[r2SCAN] trigonal Sr-La-Al compound Sr3LaAl8 (space group P3m1): real permittivity ε′ at 633 nm = -4.9, imaginary permittivity ε″ at 633 nm = 19
[HSE06] orthorhombic lanthanum bismuth arsenide La2BiAs3 (space group Imm2): calculated band gap = 0.3 eV
[r2SCAN] X1-yttrium orthosilicate: 44 component of the elastic stiffness tensor in Voigt notation = 66.3 GPa, 55 component of the elastic stiffness tensor in Voigt notation = 58.0 GPa, 66 component of the elastic stiffness tensor in Voigt notation = 73.4 GPa, 15 component of the elastic stiffness tensor in Voigt notation = -10.4 GPa, 25 component of the elastic stiffness tensor in Voigt notation = 8.5 GPa, 35 component of the elastic stiffness tensor in Voigt notation = -14.3 GPa
[r2SCAN] η-carbide-type Ti3Zn3O: unscreened Drude ħω_p = 2.13 eV, solar absorptance αs (opaque) = 46 %, visible light transmission (VLT) through a 10 nm film = 27 %, mean imaginary dielectric constant ε₂ due to interband transitions at wavelengths of 800 to 2500 nm = 36
[r²SCAN+rVV10] LiRhCl4 (space group P2/m): conduction-band mass along the layers = 1.2 m₀, electron effective mass for density of states calculations = 4.1 m₀, effective density of states at the conduction band edge at 300 K = 2.1e+20 per cm³, energy offset of the second conduction band from the first = 0.48 eV, hole effective mass = 2.9 m₀, hole eff. mass (in-plane) = 2.3 m₀
[r2SCAN] NiPtGa (space group C2/m): 46 component of the elastic stiffness tensor in Voigt notation = 9.9 GPa
[r2SCAN] Ca3PdAu3 (space group C2/m): volume per atom = 24 Å³ per atom
[r²SCAN+U] triclinic calcium molybdenum oxide Ca2Mo3O8 (space group P-1): TC = 35 K, magnetic transition temperature from mean-field theory (MFT) = 247 K, paramagnetic Curie temperature θp = -111 K, magnon band width = 93 meV
[r2SCAN] tetragonal Cr-Au-Zn compound CrAu12Zn3 (space group P4/mmm): average Cr Bader charge = 1.00 e, average Au Bader charge = -0.26 e, average Zn Bader charge = 0.70 e
[r²SCAN+U] monoclinic K2Co(SeO3)2 (space group C2/m): K 3p electron count per atom (filled states) = 6.0, occupied K 3p band center relative to the valence band maximum = -12.12 eV, Co 3d electron count per atom (filled states) = 7.2, occupied Co 3d band center relative to the valence band maximum = -2.24 eV, Se 4p electron count per atom (filled states) = 2.1, occupied Se 4p band center relative to the valence band maximum = -4.98 eV
[r²SCAN+U] BaInMoF6 (space group P-3): ΔEf = -3.0 eV/atom
[r2SCAN] cubic Sc-Rh-Ir compound ScRh6Ir (space group Fm-3m): average QTAIM atomic volume of Sc = 8.9 Å3, average QTAIM atomic volume of Rh = 14.8 Å3, average QTAIM atomic volume of Ir = 15.9 Å3
[r²SCAN+U] triclinic magnesium titanium vanadium oxide MgTi3V5O16 (space group P1): μ0M = 0.30 T
[r2SCAN] tetragonal gold hafnium nitride AuHfN (space group I4/mmm): volume per atom = 16 Å³ per atom
[HSE06] CrSnSe2 (space group P21/m): calculated band gap = 0.0 eV
[r2SCAN] orthorhombic Ni-Ir-Ga compound NiIr6Ga5 (space group Immm), 193Ir Mössbauer resonance: average isomer shift relative to Ir metal = -1.16 mm/s
[r²SCAN+rVV10] monoclinic potassium yttrium plutonium selenide K2YPuSe4 (space group P2/m): ΔEf = -1.9 eV/atom
[r2SCAN] orthorhombic titanium tantalum boride TiTaB4 (space group Immm): 11 component of the elastic stiffness tensor in Voigt notation = 667 GPa, 12 component of the elastic stiffness tensor in Voigt notation = 100 GPa, 13 component of the elastic stiffness tensor in Voigt notation = 153 GPa, 22 component of the elastic stiffness tensor in Voigt notation = 664 GPa, 23 component of the elastic stiffness tensor in Voigt notation = 156 GPa, 33 component of the elastic stiffness tensor in Voigt notation = 484 GPa
[r²SCAN+U] TlCuAsO4 (space group C2/c): As 4s electron count per atom (filled states) = 0.5, occupied As 4s band center relative to the valence band maximum = -8.91 eV, As 4p electron count per atom (filled states) = 1.2, occupied As 4p band center relative to the valence band maximum = -5.10 eV, O 2p electron count per atom (filled states) = 5.0, occupied O 2p band center relative to the valence band maximum = -3.01 eV
[r²SCAN shifted to the HSE06 gap with spin–orbit coupling] hexagonal SrBi4Si3O13 (space group P6_3): refractive index in the long-wavelength limit = 2.07, electronic contribution to the dielectric constant = 4.29, n(589 nm) = 2.14, optical anisotropy Δn in the long-wavelength limit = 0.051, 589 nm birefringence = 0.063, Abbe number Vd = 23
[r2SCAN] monoclinic rubidium potassium neptunium fluoride Rb2KNpF6 (space group P2_1/c): CBM effective mass = 0.54 m₀
[r2SCAN] PdPtB (space group Fdd2): Im ε_inter at ħω = 0.5 eV = 71, Im ε_inter at ħω = 0.75 eV = 42, Im ε_inter at ħω = 1 eV = 31, Im ε_inter at ħω = 1.25 eV = 23, Im ε_inter at ħω = 1.5 eV = 23, Im ε_inter at ħω = 2 eV = 17
[r²SCAN+rVV10] Mg8InBi6 (space group R-3): incompressibility = 41 GPa
[r²SCAN+rVV10] Cs3La2TbTe6 (space group C2/m): volume per atom = 42 Å³ per atom